Simulation summary

Q: What does ωB97M-V/C-PCM//B3LYP-D4 give for the Si-H bond cleavage of cluster SiH(GeH$_{3}$)$_{2}$-H (SiGe model) by H2O(aq) helped by NH$_{3}$ (3 additional explicit water molecules, 1 M etchant, associative pathway, not the lowest path found) (remark: this method missed its lab check)?
A: The largest free energy barrier at 25 °C measured from the reactants or any preceding minimum is 108.1 kJ mol⁻¹.

Q: What does CCSD(T)//ωB97X-D3(BJ) give for the gas-phase ligand exchange RuOF4 + SiH2I2 → RuOF3I + SiH2FI (remark: not checked against measurements; its basis overbinds saddles with such heavy atoms, so the barrier is probably too low)?
A: The enthalpy of the singlet transition state relative to the separated reactants at 298 K is 9.8 kJ mol⁻¹.

Q: What does DFT (PBEsol) give for Ni on Si's site in 4H-SiC [P63mc] (4H polytype, hexagonal (h) Si site, charge -2, 2 unpaired electrons) (remark: from a small supercell, whose images affect the defect strongly; the force constants are rough; sensitive to a small gap between the defect's levels; one k-point may split these falsely by several percent)?
A: The minimum principal value of the onsite force-constant tensor Φ$_{ii}$ of the nickel atom is 10.8 eV/Å², the on-site force constant of Ni along the intermediate principal axis is 12.0 eV/Å² and the on-site IFC of Ni (stiffest axis) is 12.1 eV/Å².

Task: estimate the DFT (r2SCAN) result for V migration by the interstitial mechanism in ZrN [Fm-3m].
Answer: QTAIM charge of V in the ground-state configuration 0.81 e, m_V, lowest-energy state 0 Bohr magnetons, ground-state relaxation volume 18.8 Å^3, minimum V-N distance in the ground state 1.96 Å and minimum V-Zr distance in the ground state 2.07 Å

Task: estimate the rev-vdW-DF2 result for the band of the torsion of OH bonded to Si (one mode per cell) at the reacting site before the step O-H* + SiMe3(OEt) → O-SiMe2(OEt)* + CH4 on amorphous SiO$_{2}$ with 4.1 OH/nm² (A$_{cell}$ = 1.5 nm²) (remark: such values missed their lab check in r2SCAN+rVV10; one small patch, and a learned potential made the glass; less sure, as it couples to atoms that were held).
Answer: harm. freq. 508 cm^-1

Task: estimate the hybrid DFT (HSE06) result for a C–Y defect pair ($\mathrm{C_{O}}$–$\mathrm{Y_{Hf}}$) in baddeleyite-type HfO$_{2}$ (most stable geometry for each charge state) (remark: not checked against measurements).
Answer: relaxation volume in charge state +3 with the Fermi level at the valence band maximum 8.3 Å^3, defect relaxation volume in charge state +3 at E$_{F}$ = E$_{CBM}$ 8.5 Å^3, dE_f/dε_∥ ((001) biaxial strain, tension positive, charge state +3, E$_{F}$ = E$_{VBM}$) -212 meV/% and dE^f/dε under [100] uniaxial tension, charge state +3, E$_{F}$ = E$_{V}$ -7 meV/%

Q: What does DFT (r2SCAN) give for a B–Mn defect pair ($\mathrm{B_{Si}}$–$\mathrm{Mn_{i}}$) in diamond cubic Si [Fd-3m] (charge 0, Cs but nearly C3v symmetry, local vibrational mode: the highest of 3)?
A: The harm. freq. is 656 cm^-1, the vibrational wavenumber in the harmonic approximation using a cell with 64 sites and a single k point is 655 cm^-1, the harmonic local-mode frequency with boron-10 substituted for the defect's boron-11 atom is 684 cm^-1 and the wavenumber ν̃ in the harmonic approximation (Si-30 replacing one Si-28 atom 2.08 Å away from the defect's B) is 654 cm^-1.

Q: What does hybrid DFT (HSE06) give for a N–vacancy defect pair ($\mathrm{N_{O}}$–$\mathrm{V_{Mg}}$) in MgO [Fm-3m] (charge 0, spin 1/2, about Cs symmetry, nucleus: O with 5 Mg at 1.99 to 2.06 Å, 2.99 Å from the atom with the most spin) (remark: this charge is never the stable one)?
A: The isotropic ¹⁷O hyperfine constant A$_{iso}$ is -8.38 MHz, the ¹⁷O dipolar hyperfine coupling T (A∥ = a$_{iso}$ + 2T) is -3.88 MHz, the nuclear quadrupole coupling constant of ¹⁷O is 1.22 MHz, the η$_{Q}$ is 0.10, the N↑ − N↓ in the atom's Voronoi cell is 0.022 electrons and the integrated s spin density inside the atomic PAW sphere is 0.001 electrons.

Task: estimate the DFT (r2SCAN) result for a Ga atom (bonded to 4 O; 3.65 Å from the defect) at an O vacancy holding one H (charge +1; as H on metal; the missing O was bonded to 2 Ga and 1 Zn; nearest metals Ga at 1.8 Å, Zn at 2.0 Å, Ga at 2.8 Å, Ga at 3.5 Å and Ga at 3.6 Å) in amorphous Ga-Zn mixed oxide with a molar Ga-to-Zn ratio of 1:1 (remark: such values missed their lab check; a learned potential made the glass).
Answer: ⁷¹Ga C_Q -16.3 MHz and asymmetry parameter η of the electric field gradient tensor 0.73

Task: estimate the HSE06 on r2SCAN+rVV10 geometries result for a bilayer of PtSSe (Se-Pt-S from the bottom) on GaS in AbbA CaB stacking (sites lettered from the bottom, anions in capitals, strained to a common lattice) (remark: not checked against measurements).
Answer: valence band maximum with respect to the top-side vacuum level, at 0.03 of the Γ→K distance -6.916 eV, proportion of the valence-band-edge state localised in layer 1 from the bottom 0.00 %, proportion of the valence-band-edge state localised in layer 2 from the bottom 100 %, E$_{C}$ − E$_{vac}$,top at 0.77 of the Γ→K path -4.648 eV, CBM weight on layer 1 from the bottom 1 % and CBM weight on layer 2 from the bottom 99 %

Q: What does LAK on r2SCAN geometries give for an O atom (neighbours In at 2.09 Å (which has 6 O), In at 2.12 Å (5 O), In at 2.23 Å (5 O), In at 2.53 Å (5 O); 2.55 Å from the defect) at interstitial H (charge -1; as H on metal; nearest metals In at 1.8 Å, In at 2.0 Å, Ga at 3.2 Å, Zn at 3.3 Å and Ga at 3.5 Å) in amorphous In-Ga-Zn oxide (In:Ga:Zn = 3:1:1) (remark: such values missed their lab check; a learned potential made the glass; usually not the lowest form at this charge)?
A: The C_Q(¹⁷O) is 2.19 MHz and the asymmetry parameter η of the electric field gradient tensor is 0.34.

Task: estimate the hybrid DFT (HSE06) result for N on O's site next to Y on Zr's site in HfZrO4 [Pc] (polar orthorhombic phase, Hf and Zr in alternate (001) planes, charge +3, spin 1/2, on the O site with 1 Hf and 2 Zr at a mean 2.11 Å, about C1 symmetry, nucleus: O with 1 N at 1.35 Å, 1 Zr at 2.24 Å, 1 Hf at 2.30 Å and 1 Y at 2.45 Å, 1.35 Å from the atom with the most spin).
Answer: isotropic ¹⁷O hyperfine constant A$_{iso}$ -16.8 MHz, ¹⁷O dipolar hyperfine coupling T (A∥ = a$_{iso}$ + 2T) -24.3 MHz, nuclear quadrupole coupling constant of ¹⁷O -12.3 MHz, η$_{Q}$ 0.18, N↑ − N↓ in the atom's Voronoi cell 0.129 electrons and integrated s spin density inside the atomic PAW sphere 0.002 electrons